Calculated properties

compound	symmetry	theory	⟨q_Bader⟩(Fe) [e]	⟨q_Bader⟩(N) [e]	⟨q_Bader⟩(H) [e]	⟨q_Bader⟩(F) [e]
F₃FeH₉N₃	P2₁/c	r²SCAN+U+rVV10	2.00	-1.25	0.46	-0.78